r²SCAN+rVV10 gives wurtzite ZnO doped with 50% Mg on the cation sites ((0001) film, 0% biaxial strain, one Zn24Mg24O48 SQS) a density of 4.311 g/cm³, an effective polar phonon frequency (perpendicular to c) of 463 cm-1 and an effective polar phonon frequency (along c) of 419 cm-1.
r²SCAN+rVV10 gives gadolinium-doped ZrO2, monoclinic P21/c polymorph, 12.5% cation-site substitution, 3.12% of O sites vacant as compensation (lattice-matched to the polar phase's (001) plane under -2% biaxial strain, own minimum-energy orientation, cation disorder from a single Zr28Gd4O62 SQS) a density of 6.212 g/cm³ and an effective polar phonon frequency of 350 cm-1.
r²SCAN+rVV10 predicts that polar orthorhombic (Pca21) Hf0.5Zr0.5O2 with Sc on 12.5% of the cation sites and compensating vacancies on 3.12% of the O sites ((001) film at -2% biaxial strain, one quasi-random Hf14Zr14Sc4O62 cell) (remark: the polar phase is strongly distorted) has a density of 7.903 g/cm³ and an effective polar phonon frequency of 277 cm-1.
r²SCAN+rVV10 predicts that polar orthorhombic (space group No. 29) Hf0.5Zr0.5O2 co-substituted with Gd (12.5% of cation sites) and Ge (6.25% of cation sites) plus compensating O-site vacancies (3.12% of O sites) (fully relaxed Hf13Zr13Gd4Ge2O62 supercell, one special quasi-random structure) has a density of 7.987 g/cm³ and an effective polar phonon frequency of 288 cm-1.
r²SCAN+rVV10 predicts that ferroelectric orthorhombic (Pca2_1) Hf0.25Zr0.75O2 with 3.12% uncompensated oxygen vacancies (per O site) (fully relaxed Zr24Hf8O62 supercell, one special quasi-random structure) has a density of 7.125 g/cm³ and an effective polar phonon frequency of 313 cm-1.
r²SCAN+rVV10 predicts that Si-doped t-HfO2 (P42/nmc, 9.38% Si on cation sites) (fully relaxed Hf29Si3O64 supercell, one special quasi-random structure) (remark: the tetragonal cell is distorted, and is tetragonal only on average) has a density of 9.949 g/cm³ and an effective polar phonon frequency of 246 cm-1.
r²SCAN+rVV10 predicts that the polar Pca2₁ phase of ZrO2 with 6.25 cat.% Sc and 6.25 cat.% Ta (fully relaxed Zr28Sc2Ta2O64 supercell, one special quasi-random structure) has a density of 6.222 g/cm³ and an effective polar phonon frequency of 307 cm-1.
DFT-PBEsol gives randomly placed interstitial H atoms in Al3Sc (space group Pm-3m) (2.9 per 100 lattice sites, begun on the site that a learned potential chose) (remark: the interstitials may not be on their most stable site) a density of 3.08 g/cm³ and a volume change from the perfect crystal with as many sites (uncertain by 0.5 points or more) of 0.3 %.
r²SCAN+rVV10 gives the polar Pca2₁ phase of HfO2 with 3.12 cat.% Ca and compensating vacancies on 1.56% of O sites ((111) film, +2% biaxial strain, one Hf31CaO63 SQS) a density of 10.033 g/cm³ and an effective polar phonon frequency of 285 cm-1.
r²SCAN+rVV10 gives monoclinic (P21/c) HfO2 with Lu on 12.5% of the cation sites and compensating vacancies on 3.12% of the O sites (stress-free, one quasi-random Hf28Lu4O62 cell) a density of 9.959 g/cm³ and an effective polar phonon frequency of 343 cm-1.
r²SCAN+rVV10 predicts that polar orthorhombic (space group No. 29) Hf0.5Zr0.5O2 co-substituted with La (6.25% of cation sites) and Ti (3.12% of cation sites) plus compensating O-site vacancies (1.56% of O sites) (fully relaxed Zr15Hf14La2TiO63 supercell, one special quasi-random structure) has a density of 7.929 g/cm³ and an effective polar phonon frequency of 290 cm-1.
r²SCAN+rVV10 gives the polar Pca2₁ phase of ZrO2 with 6.25 cat.% Sr and compensating vacancies on 3.12% of O sites (fully relaxed Zr30Sr2O62 supercell, one special quasi-random structure) a density of 5.885 g/cm³ and an effective polar phonon frequency of 293 cm-1.
r²SCAN+rVV10 predicts that lutetium-doped Hf0.5Zr0.5O2, monoclinic P21/c polymorph, 6.25% cation-site substitution, 1.56% of O sites vacant as compensation (lattice-matched to the polar phase's (001) plane under +2% biaxial strain, own minimum-energy orientation, cation disorder from a single Hf15Zr15Lu2O63 SQS) has a density of 7.998 g/cm³ and an effective polar phonon frequency of 344 cm-1.
r²SCAN+rVV10 gives wurtzite Al0.75Sc0.25N doped with Si (6.25% of cation sites), charge-compensated by cation vacancies (2.08% of cation sites) ((0001) film, -3% biaxial strain, one Al32Sc12Si3N48 SQS) a density of 3.465 g/cm³, an effective polar phonon frequency (perpendicular to c) of 640 cm-1 and an effective polar phonon frequency (along c) of 552 cm-1.
r²SCAN+rVV10 gives monoclinic (P21/c) HfO2 with C on 3.12% of the cation sites (stress-free, one quasi-random Hf31CO64 cell) a density of 9.922 g/cm³ and an effective polar phonon frequency of 353 cm-1.
r²SCAN+rVV10 predicts that strontium-doped HfO2, monoclinic P21/c polymorph, 6.25% cation-site substitution, 3.12% of O sites vacant as compensation (lattice-matched to the polar phase's (001) plane under -2% biaxial strain, own minimum-energy orientation, cation disorder from a single Hf30Sr2O62 SQS) has a density of 10.010 g/cm³ and an effective polar phonon frequency of 341 cm-1.